{"compound": "trivalent silicon defect bonded to three carbon atoms near the interface of SiO₂ on the polar faces of 4H-SiC", "system": "0.8 Å into the 4H-SiC from interface 1, the Si face, (0001), of 4H-SiC against SiO2, total charge 0, reaction: among the atoms of Si-H + H2S, a step that breaks Si-H and S-H and forms Si-H, Si-S and O-H", "method": "r2SCAN meta-GGA", "remark": "one path at one site in one model; a more direct path may be much lower; not checked against measurements", "energy barrier from the initial state to the transition state [eV]": 1.42, "backward barrier [eV]": 0.44}
{"compound": "solid Zr(C17H29)(C7H7) (C17H29 has SMILES CC(C)(C)c1cc(C(C)(C)C)[c-](C(C)(C)C)c1, C7H7 has SMILES C1=CC=C[CH-]C=C1)", "system": "molecular crystal, space group P21/c, 4 formula units per primitive cell", "method": "PBE0-D4//rev-vdW-DF2", "remark": "the same calculation in rev-vdW-DF2 missed its lab check on differences between like compounds", "vibrationless sublimation energy Δ_subE at 0 K [kJ mol⁻¹]": 104.7, "sublimation enthalpy at 298 K, estimated as the static lattice energy magnitude minus 2RT [kJ mol⁻¹]": 99.7, "D4 London dispersion contribution to the sublimation energy (no vibrations) [kJ mol⁻¹]": 128.3}
{"compound": "amorphous In-Ga-O with In:Ga = 2:1", "system": "O atom (bonded to 1 In and 2 Ga; 3.65 Å from the defect) at an O vacancy holding one H (charge -1; as H on metal; the missing O was bonded to 1 In and 2 Ga; nearest metals Ga at 1.8 Å, Ga at 2.0 Å, In at 2.4 Å, Ga at 2.8 Å and In at 3.1 Å)", "method": "HSE06 on r²SCAN geometries", "remark": "such values missed their lab check; a learned potential made the glass; it may ionize in a larger cell; metals trap two of the electrons, and in HSE06 such forms are almost never as stable as charge +1", "¹⁷O quadrupole coupling C_Q (eQV_zz/h) [MHz]": 6.77}
{"compound": "amorphous oxide with a metal composition of In:Ga:Zn = 5:1:6", "system": "Zn atom (with a share of the trapped electrons; neighbours O at 1.93, 2.02 and 2.14 Å; nearest metal Zn at 2.36 Å; 4.3 Å from the defect) at interstitial H (charge -1; as a hydroxyl; nearest metals Zn at 2.3 Å, In at 2.5 Å, Ga at 2.8 Å, In at 3.0 Å and Zn at 3.2 Å)", "method": "r2SCAN meta-GGA", "remark": "such values missed their lab check; a learned potential made the glass; it may ionize in a larger cell; metals trap two of the electrons, and in HSE06 such forms are almost never as stable as charge +1; includes a lasting rearrangement of the glass", "⁶⁷Zn C_Q [MHz]": -19.9, "quadrupolar asymmetry": 0.88}
{"compound": "SiO₂/Si(001) stack", "system": "O atom (bonded to 2 Si at 1.62 Å with an angle of 128°; 3.6 Å from the defect's centre; 2.8 Å into the amorphous SiO2 from the interface) at a Si dangling bond (backed by three Si, a model of the Pb1 centre) with Al in place of the Si (charge 0; 0.8 Å into the Si from the interface) in a stack", "method": "r²SCAN ΔSCF on HSE06 geometries", "remark": "atoms' shifts narrowly missed their lab check; one small model of the interface", "O 1s BE shift (reference: mean peak position inside the amorphous SiO₂, defect absent) [eV]": -0.18}
{"compound": "fcc Ir Σ5 (001) twist grain boundary containing Co", "system": "1 solute atom per 0.74 nm²", "method": "RPBE", "remark": "only its sign in r2SCAN was checked against measurements", "ΔW_sep per solute atom (Rice-Wang), solute at the most stable site of either fracture surface, negative for embrittlement [eV]": 0.14}
{"compound": "OH-terminated amorphous InGaZnO₄ (6.9 OH nm⁻²)", "system": "surface O atom (bonded to Ga and Zn, and to Hf of the adsorbate; 0.7 Å below the adsorbate-free surface's top heavy atom) beside the adsorbed product of the step O-Hf(NEtMe)3* + H2O → O-Hf(NEtMe)2(OH)* + HNEtMe (earlier: Hf(NEtMe)4 binds at O-H and loses NEtMe as HNEtMe), surface concentration Γ = 0.86 nm⁻²", "method": "r²SCAN on r²SCAN+rVV10 geometries", "remark": "one small patch, and a learned potential made the glass; the surface is metastable, as it has a lower form; the product may have lower forms", "ground-state Bader charge of O [e]": -1.27, "final-state partial charge on O from Bader analysis, including the charge of the core hole [e]": -0.77}
{"compound": "gallium mononitride", "system": "S_N–Fe_Ga pair, charge state 0, S = 2, approximately Cs symmetry", "method": "r²SCAN on HSE06 geometries", "total net spin on iron atoms [electrons]": 3.47, "total net spin on gallium atoms [electrons]": 0.09, "total net spin on nitrogen atoms [electrons]": 0.38, "total net spin on sulfur atoms [electrons]": 0.07}